Computed values

Compound, Space group, Case, Theory, Phonon contribution to the basal-plane electrical resistivity at 300 K [uOhm cm], c-axis resistivity due to electron-phonon scattering at 300 K [uOhm cm], Electron-phonon coupling constant λ, Mean free path le of conduction electrons at 300 K [nm]
Zr2CAs, R3m, -, r2SCAN meta-GGA, 48.45, 104.0, 0.681, 2.728
SrCuIn3, I4mm, -, r2SCAN meta-GGA, 11.95, 13.41, 0.374, 11.71
Ca2Rh, I4/mmm, -, r2SCAN meta-GGA, 4.966, 5.486, 0.112, 30.36
ZnNiP, I4/mmm, -, r2SCAN meta-GGA, 9.004, 32.39, 0.202, 14.80
Sc3Ag2Al, P-3m1, -, r2SCAN meta-GGA, 38.75, 64.80, 0.479, 3.471
HfAlB4, P6/mmm, superlattice with 1/1 periodicity, DFT (PBEsol), 10.44, 11.39, 0.367, 12.69
YInCu, I4mm, -, r2SCAN meta-GGA, 22.13, 31.86, 0.530, 5.751
ordered ZrSb0.5P0.5, P6_3/mmc, -, r2SCAN meta-GGA, 29.66, 32.70, 0.160, 13.90